Calculated properties

HSE06-D3(BJ)//r2SCAN+rVV10 with a CCSD(T) cluster correction run on dried amorphous SiO2, with strained, exposed Si and 1.4 free OH per nm², reaction O-H* + SiH3(NiPr2) → O-SiH3* + HNiPr2 (first ligand exchange), 1.45 nm² surface cell (remark: r2SCAN+rVV10 missed its lab check on barriers; a more strongly bound state lies off this path; may bind too strongly, as part of the slab is held; one patch of a glass that a learned potential made; the gas binds more strongly elsewhere, from where a barrier would be higher) finished: activation barrier (from the adsorbed state) = 0.29 eV